C₂₅F₁₀K₂NNiP (space group No. 1); r²SCAN+rVV10; modulus of rigidity: 54 GPa; E: 132 GPa
AlFe₃Ti₂ (space group No. 63); r2SCAN meta-GGA; net spin moment: 0.62 μB/atom
N₄Si₃ (space group No. 31), non-spin-polarized; r2SCAN meta-GGA; calculated band-gap energy: 4.70 eV [expt.: N4Si3 (amorphous): band gap 5.0 eV (approximate value)]
CFeO₄Tl (space group No. 13); r²SCAN+U; average volume per atom: 13.7 Å^3/atom
CuSrTi (space group No. 139); r2SCAN meta-GGA; enthalpy of formation: -0.05 eV per atom
BrFe₃O₇Sb₂ (space group No. 160); r²SCAN+U+rVV10; energy gain of the lowest magnetic state found (collinear or noncollinear) over the trial's own order: 2.9 meV per magnetic atom; noncollinear stabilization energy with the crystal structure held fixed: 3.6 meV per magnetic atom; relative spin angle θ for the closest neighbors that are not collinear: 122 °; energy lowering from the most stable collinear to a non-collinear spin structure: 2.4 meV per magnetic atom; E(lowest coplanar or collinear) − E(noncoplanar): 0.0 meV per magnetic atom; stabilisation of the most favourable collinear or non-collinear magnetic structure with respect to FM: 38 meV per magnetic atom
CuO₃Zn₂ (space group No. 115); r2SCAN meta-GGA; average volume per atom: 11.5 Å^3/atom
Cu3AlO6 (space group R3); r2SCAN meta-GGA; calculated band-gap energy: 0.83 eV
Cl₂LiRb (space group No. 63); PBE0; average volume per atom: 27.2 Å^3/atom
AuCd₂NaS₄ (space group No. 65); r²SCANh; calculated band-gap energy: 0.55 eV
I₃Sc (space group No. 14); r²SCAN+rVV10; average volume per atom: 44.8 Å^3/atom
Zr3Cu5 (space group Cmce); r2SCAN meta-GGA; enthalpy of formation: -0.08 eV per atom
FeMnO₆Sc₂ (space group No. 8); r²SCAN+U; bulk elastic modulus: 189 GPa
CrGa₂ScSe₆ (space group No. 8); r²SCAN+rVV10; density ρ: 5.01 g/cm^3; formation energy with respect to competing phases: 18 meV atom⁻¹; cohesive energy: 4.06 eV per atom
O₄SnTe (space group No. 140); r²SCAN+rVV10; average volume per atom: 11.9 Å^3/atom
CoZn (space group No. 187); PBEsol+DMFT at 600 K with a fixed double counting, paramagnetic; paramagnetic DMFT band gap: 0.0 eV; DFT+DMFT mass enhancement factor: 2.16; γ per formula unit (DMFT): 20.5 mJ/(mol K²); highest DMFT-calculated instantaneous local moment along the quantization axis: 1.52 μB; maximum persistent local moment μ_loc (one Cartesian component, paramagnetic DMFT): 0.68 μB